SrFe₄O₈ (P-1) by r2SCAN+U -> bulk modulus B0 87 GPa
HfCo₄Ru (F-43m) by r²SCAN -> volume magnetization μ0M 1.16 T, spin polarisation P(EF) -51 %
BaLa₂Mg₂In₂ (R-3m) by r²SCAN -> ε″ (interband, 3 eV) 8.7, ε″ (interband, 5 eV) 4.7
La₂CuZn₄Ga₃ (P-4m2) by r²SCAN -> ε″ (interband, 0.5 eV) 79, ε″ (interband, 0.75 eV) 38, ε″ (interband, 1 eV) 27, ε″ (interband, 1.25 eV) 23, ε″ (interband, 1.5 eV) 20, ε″ (interband, 2 eV) 19
Cs₂Mg₃H₈ (C2/m) by HSE -> computed minimum direct band gap 4.07 eV, computed Eg (with SOC) 3.75 eV
Ag₆Sn (R-3m) by r²SCAN -> first-neighbor distance r(Ag–Ag) 2.79 angstrom, shortest Ag–Sn distance 2.88 angstrom
Rb₂SrOs₂O₇ (I4/mmm) by r2SCAN shifted to the HSE06 gap -> zero-frequency electronic refractive index 2.52, ε∞ 6.36, n(589 nm) 2.95, optical anisotropy Δn in the long-wavelength limit 0.214, birefringence (λ = 589 nm) 0.489, direct absorption edge (α = 1 μm⁻¹) 2.46 eV
Ca2Ni3IrP4 (P-4m2), 193Ir Mössbauer spectrum by r²SCAN -> Ir Mössbauer isomer shift with respect to iridium metal -0.27 mm/s
LiNbO3-type LiOsO₃ (R3c) by r²SCAN -> mean Bader effective charge QB of Li 0.90 e, mean Bader effective charge QB of Os 2.38 e, mean Bader effective charge QB of O -1.09 e
Ni₃Pd₂AuSe₈ (R3m) by r²SCAN -> mean Bader effective charge QB of Ni 0.54 e, mean Bader effective charge QB of Pd 0.21 e, mean Bader effective charge QB of Au 0.03 e, mean Bader effective charge QB of Se -0.26 e
C₉H₈Br₂O (P2₁/c) by r2SCAN+rVV10 -> ΔEf -0.12 eV atom⁻¹
TlGaAl₂Cl₈ (P-3m1) by r2SCAN+rVV10 -> shortest Al–Cl distance 2.12 angstrom, shortest Ga–Cl distance 2.99 angstrom, shortest Tl–Cl distance 3.25 angstrom